First-principles data

phosphorus nitride imide in P2/c, monoclinic by r2SCAN meta-GGA -> rms displacement along one axis at 298 K (P) 0.062 Å, rms displacement along one axis at 298 K (N) 0.082 Å, rms displacement along one axis at 298 K (H) 0.190 Å
Pb2OClF in Cmme, orthorhombic by r2SCAN meta-GGA -> rms displacement along one axis at 298 K (Pb) 0.113 Å, rms displacement along one axis at 298 K (O) 0.111 Å, rms displacement along one axis at 298 K (Cl) 0.157 Å, rms displacement along one axis at 298 K (F) 0.135 Å
Sr2P2S6 in P21/c, monoclinic by r2SCAN meta-GGA -> rms displacement along one axis at 298 K (Sr) 0.121 Å, rms displacement along one axis at 298 K (P) 0.100 Å, rms displacement along one axis at 298 K (S) 0.119 Å
Ba2Sr2Y2Cu6O13 in Fmm2, orthorhombic by r2SCAN meta-GGA -> rms displacement along one axis at 298 K (Ba) 0.085 Å, rms displacement along one axis at 298 K (Sr) 0.097 Å, rms displacement along one axis at 298 K (Y) 0.071 Å, rms displacement along one axis at 298 K (Cu) 0.079 Å, rms displacement along one axis at 298 K (O) 0.099 Å
Ba3Sb2P in P-62m, hexagonal by r²SCAN+rVV10 -> rms displacement along one axis at 298 K (Ba) 0.113 Å, rms displacement along one axis at 298 K (Sb) 0.117 Å, rms displacement along one axis at 298 K (P) 0.117 Å
Ba3Sc2WO9 in P-3m1, trigonal by r2SCAN meta-GGA -> rms displacement along one axis at 298 K (Ba) 0.078 Å, rms displacement along one axis at 298 K (Sc) 0.062 Å, rms displacement along one axis at 298 K (W) 0.052 Å, rms displacement along one axis at 298 K (O) 0.088 Å
MgMnB2O5 in P-1, triclinic by r²SCAN+U -> rms displacement along one axis at 298 K (Mg) 0.075 Å, rms displacement along one axis at 298 K (Mn) 0.082 Å, rms displacement along one axis at 298 K (B) 0.074 Å, rms displacement along one axis at 298 K (O) 0.087 Å
ordered CdSn0.5Si0.5P2 in I-4, tetragonal by r2SCAN meta-GGA -> rms displacement along one axis at 298 K (Cd) 0.113 Å, rms displacement along one axis at 298 K (Sn) 0.090 Å, rms displacement along one axis at 298 K (Si) 0.085 Å, rms displacement along one axis at 298 K (P) 0.092 Å
NiPdSi2 in P21/m, monoclinic by r2SCAN meta-GGA -> rms displacement along one axis at 298 K (Ni) 0.074 Å, rms displacement along one axis at 298 K (Pd) 0.069 Å, rms displacement along one axis at 298 K (Si) 0.075 Å
Ga4SnSb2Se in I-42m, tetragonal by r²SCAN+rVV10 -> rms displacement along one axis at 298 K (Ga) 0.113 Å, rms displacement along one axis at 298 K (Sn) 0.108 Å, rms displacement along one axis at 298 K (Sb) 0.103 Å, rms displacement along one axis at 298 K (Se) 0.099 Å
BaGa4Sb2O12 in I4/m, tetragonal by r2SCAN meta-GGA -> rms displacement along one axis at 298 K (Ba) 0.106 Å, rms displacement along one axis at 298 K (Ga) 0.064 Å, rms displacement along one axis at 298 K (Sb) 0.056 Å, rms displacement along one axis at 298 K (O) 0.075 Å
CoFeF4 in P21/c by r²SCAN+U -> rms displacement along one axis at 298 K (Co) 0.082 Å, rms displacement along one axis at 298 K (Fe) 0.084 Å, rms displacement along one axis at 298 K (F) 0.110 Å